| Compound | Case | Functional | Remark | Schottky barrier for electrons ΦBn (P away from the contact) [eV] | EC − EF at the interface that the polarisation points towards [eV] | p-type Schottky barrier with polarisation pointing away from the interface [eV] | Hole injection barrier at the electrode to which the polarization points [eV] |
|---|---|---|---|---|---|---|---|
| short-circuited Mo(110)/Pca2_1-Hf0.5Zr0.5O2(001)/Mo(110) heterostructure | monodomain layer 8 cation planes thick, ordered cation sublattice, +2% strain along both in-plane axes, abrupt junctions, bcc Mo strained to be commensurate with the layer, P taken as the difference from cubic fluorite | PBEsol with a finer k-mesh on r²SCAN+rVV10 geometries | the same calculation in HSE06 missed its lab check | 1.31 | 1.22 | 2.71 | 2.79 |